Calculations on PdCu5 (space group Amm2) with DFT-r2SCAN yield a resistivity times mean free path along worst axis of 9.65 ×10⁻¹⁶ Ω m².
Calculations on U2PN2 (space group #164) with DFT-r2SCAN yield a resistivity times mean free path along worst axis of 55.8 ×10⁻¹⁶ Ω m² and a spin polarisation of current of 100 %.
With DFT-r2SCAN, we obtain for GaZn3Ba2Ge4 (space group #115) a resistivity times mean free path along worst axis of 251 ×10⁻¹⁶ Ω m².
With DFT-r2SCAN, we obtain for SnRh3 (space group #194) a resistivity times mean free path along worst axis of 17.9 ×10⁻¹⁶ Ω m².
With DFT-r2SCAN, we obtain for CaAg6Ge2 (space group P4/mmm) a resistivity times mean free path along worst axis of 15.5 ×10⁻¹⁶ Ω m².
Calculations on CaTi4Ir5 (space group P4/mmm) with DFT-r2SCAN yield a resistivity times mean free path along worst axis of 15.6 ×10⁻¹⁶ Ω m².
Calculations on In2AuS (space group #166) with DFT-r2SCAN yield a resistivity times mean free path along worst axis of 17.8 ×10⁻¹⁶ Ω m².
Calculations on AlAu2 (space group #62) with DFT-r2SCAN yield a resistivity times mean free path along worst axis of 18.4 ×10⁻¹⁶ Ω m².